formula & symmetry & case & functional & remark & result \\
\hline
PbSn₃S₄ & Pm, No. 6 & neutral Sn vacancy (VSn) (site 1 of 3), 32-atom host supercell, chemical potentials taken from the elemental phases & MS1 & doubtful: it includes the strain energy of another functional's geometry & ΔEf 1.61 eV \\
HgZn₂Te₃(010) surface & Imm2, No. 44 & 13.2 Å thick & HISS+SOC & - & E_vac − E_CBM 3.60 eV \\